{"formula": "amorphous gallium-zinc oxide (1:5 Ga:Zn)", "case": "Zn atom (bonded to 4 O; 2.42 Å from the defect) at interstitial H (charge -1; as a hydroxyl; nearest metals Zn at 2.4 Å, Ga at 2.4 Å, Zn at 2.5 Å, Zn at 2.7 Å and Zn at 2.7 Å)", "xc": "r²SCAN", "remark": "such values missed their lab check; a learned potential made the glass; metals trap two of the electrons, and in HSE06 such forms are almost never as stable as charge +1; includes a lasting rearrangement of the glass", "⁶⁷Zn quadrupole coupling constant (C_Q) [MHz]": 11.7, "ηQ": 0.64}
{"formula": "cubic Au", "sg": "Fm-3m", "case": "free-standing 5 nm thick (111) film, 21 atomic layers, 300 K, current along [10-1]", "xc": "RPBE on rescaled r2SCAN geometries", "remark": "not checked against measurements", "width-normalised ballistic conductance for a chemical potential shift of -0.2 eV [G₀/nm]": 55.2, "width-normalised ballistic conductance for a chemical potential shift of -0.1 eV [G₀/nm]": 55.6, "width-normalised ballistic conductance for a chemical potential shift of +0.1 eV [G₀/nm]": 57.0, "width-normalised ballistic conductance for a chemical potential shift of +0.2 eV [G₀/nm]": 57.6}
{"formula": "bare, unpassivated (001) surface of the monoclinic polymorph of HfO₂", "case": "O atom (bonded to C, and to Hf of the surface) of intact adsorbed CoCp(CO)2, coverage 0.95 per nm²", "xc": "r2SCAN on r2SCAN+rVV10 geometries", "remark": "the surface is metastable, as it has a lower form; a bond of the surface opens; less sure, as electrons probably drifted into a level that the hole pulls down", "Bader charge of O with the core hole (hole charge included) [e]": -0.75, "Bader electrons gained by the adsorbate upon core-hole creation (overestimates the charge transfer)": 0.33}
{"formula": "a shorted capacitor of wurtzite Al0.67Sc0.33N (0001) between Ti-ended TiN(111) electrodes", "case": "8 cation planes thick, ordered alloy with zigzag chains of the rarer cation, rock-salt TiN strained to fit the film, abrupt single-domain model, with Ta in place of the metal of the electrode's first plane at its top interface, polarized away from the top interface", "xc": "RPBE on r2SCAN+rVV10 geometries", "remark": "not checked against measurements; the electrode is strained by up to 5.6%; an electrode reconstructed", "out-of-plane electric field in the film (negative when opposite to the polarization) [MV/cm]": 5.5}
{"formula": "the gas-phase protolysis RuOF4 + HI → RuOF3I + HF", "xc": "transition-state theory with Eckart tunneling on PBE0-D3(BJ)//ωB97X-D3(BJ)", "remark": "the same calculation in ωB97M-V missed its lab check on rates; part of the path wasn't followed, so the barrier may be higher", "decadic logarithm of the reaction rate constant in cm³ per molecule per second at 100 °C in the high-pressure limit": -18.7, "decadic logarithm of the reaction rate constant in cm³ per molecule per second at 200 °C in the high-pressure limit": -17.5, "decadic logarithm of the reaction rate constant in cm³ per molecule per second at 300 °C in the high-pressure limit": -16.6, "decadic logarithm of the reaction rate constant in cm³ per molecule per second at 400 °C in the high-pressure limit": -16.0}
{"formula": "cubic BN", "case": "defect pair of a substitutional silicon impurity at the boron site and a boron vacancy defect, charge -1, spin 1/2, about Cs symmetry", "xc": "PBEsol on HSE06 geometries", "total boron spin population [electrons]": 0.02, "total nitrogen spin population [electrons]": 0.98, "total silicon spin population [electrons]": 0.00}
{"formula": "reaction CH₃OH* → CH₂OH* + H* on Ru(10-15) precovered with 1.2 DMBD per nm²", "case": "1.69 nm² cell, dmbd: 2,3-dimethylbutadiene", "xc": "optB88-vdW//rev-vdW-DF2", "remark": "the same calculation in rev-vdW-DF2 missed its lab check on clean surfaces' barriers", "activation energy from the adsorbed reactant [eV]": 0.48, "reverse barrier referenced to the products adsorbed separately [eV]": 0.96}
{"formula": "amorphous InGaZnO₄ surface with 6.9 OH groups per nm²", "case": "band of the bend of OH bonded to Ga and In (the highest in wavenumber of 4 such; one mode per cell) at the reacting site before the step O-SiH2(NEt2)* + H2O → O-SiH2(OH)* + HNEt2 (earlier: SiH2(NEt2)2 binds at O-H and loses NEt2 as HNEt2), 1.2 nm² cell", "xc": "rev-vdW-DF2", "remark": "not checked against measurements; one small patch, and a learned potential made the glass", "integrated IR absorption intensity per cell, polarised along the surface normal [km/mol]": 11}
{"formula": "antipolar o-Hf₀.₅Zr₀.₅O₂ (Pbca) doped with 3.12 cat.% Y and with F on 1.56% of the anion sites", "case": "stress-free, one quasi-random Zr16Hf15YO63F cell", "xc": "HSE06 on r2SCAN+rVV10 geometries", "remark": "not checked against measurements", "ΔE relative to the polar Pca2_1 phase [meV per formula unit]": -8.8}
{"formula": "polar orthorhombic ZrO₂ (space group 29) with cation-site Zn at 3.12% and compensating O vacancies on 1.56% of the O sublattice", "case": "(001) film at 0% biaxial strain, one quasi-random Zr31ZnO63 cell, uniform polarization reversal through the tetragonal structure", "xc": "LDA", "remark": "not checked against measurements", "ferroelectric switching energy barrier [meV per formula unit]": 26.9, "energy of the switched state referenced to the as-built state, dopants staying on the same sites [meV per formula unit]": 6.9, "switched charge density along c divided by two (Ps) [μC/cm2]": 51.5}
{"formula": "hydroxylated (101) face of α-cristobalite SiO₂ with 4.9 OH nm⁻² present as single silanols", "case": "gain peak (mostly the antisymmetric Si-O stretch of O bonded to two Si) in the infrared difference spectrum (after less before, reacting groups only, field normal to the surface, 20 cm-1 line width) of the step O-H* + SiMe3(OEt) → O-SiMe2(OEt)* + CH4, 1.6 nm² cell", "xc": "r2SCAN+rVV10", "remark": "such values missed their lab check in r2SCAN+rVV10; the product may have lower forms", "harm. freq. [cm⁻¹]": 1192}
{"formula": "interstitially incorporated Ru in amorphous GeO₂", "case": "charge 0, mean over cells", "xc": "DD-PBE0 on r2SCAN geometries", "remark": "not checked against measurements; a learned potential made the glass; a lower path may be missing", "barrier to diffuse 10 Å from its lowest-energy site [eV]": 2.18}